First-principles data

When monoclinic AlIn3Sc2N6 in C2/m is calculated with PET-OMAD-S (machine-learned potential), the bulk modulus is 191 GPa.
When hexagonal BiAgCd in P63mc is calculated with r²SCAN, the bulk modulus is 57 GPa.
We ran rigid-ion Morse (force field) on monoclinic Al2SrO4 in P21/m and found that its bulk modulus is 153 GPa.
We ran HSE06 on cubic ZnCuRhSc in F-43m and found that its bulk modulus is 126 GPa.
We ran HSE06 on tetragonal Al2CaSe4 in I-4 and found that its bulk modulus is 24 GPa.
When cubic RuTe2 in Pa-3 (under an applied pressure of 2 GPa) is calculated with PBEsol, the bulk modulus is 142 GPa.
We ran PET-OMat-S (machine-learned potential) on orthorhombic GaV6Ti in Amm2 and found that its bulk modulus is 151 GPa.
We ran PET-OMat-S (machine-learned potential) on rhombohedral ZnHg2BeTe4 in R3m and found that its bulk modulus is 39 GPa.
When tetragonal CuTaSi2 in P4/nmm is calculated with PET-OMat-S (machine-learned potential), the bulk modulus is 161 GPa.
When orthorhombic AgLiS in Cmme is calculated with PBEsol, the bulk modulus is 43 GPa.
We ran PET-OMat-S (machine-learned potential) on rhombohedral HgBaS2 in R-3m and found that its bulk modulus is 26 GPa.
We ran PET-MAD-S 1.6+D3(BJ) (machine-learned potential) on triclinic GaRb3F6 in P-1 and found that its bulk modulus is 41 GPa.